Computed values

Crystal & Symmetry & Functional & Enthalpy of formation [eV atom⁻¹] & measured \\
\hline
disilver tungstate & Pnn2 & r2SCAN+D3 & -1.40 & Ag2WO4 (phase not stated): formation enthalpy -221.2 kcal/mol, or -1.37 eV/atom (298 K) \\
cubic double perovskite barium magnesium tungstate & - & revPBE+D3 & -2.75 & - \\